With rev-vdW-DF2, we obtain for C2H4 adsorbed on Al-terminated D023-ZrAl3(110) a minimum adsorbate–surface C–Al distance of 2.00 angstrom, a maximum C-H bond length within the adsorbate of 1.11 angstrom and a C–C bond length in the adsorbate of 1.54 angstrom.